Computed values

The C-C pair (C_Si–C_Si) in 3C-SiC [F-43m, No. 216] (3C polytype, charge +1, spin 1/2, about Cs symmetry, nucleus: C with 1 C at 1.57 Å and 2 Si at 1.90 Å, with the most spin) was studied in HSE06 hybrid DFT, where its smallest-magnitude principal value of the ¹³C hyperfine tensor equals 37.5 MHz, its principal ¹³C hyperfine coupling constant of intermediate magnitude equals 39.2 MHz, its ¹³C hyperfine tensor eigenvalue with the largest absolute value equals 224 MHz and its core contribution to A_iso(¹³C) equals -72.1 MHz.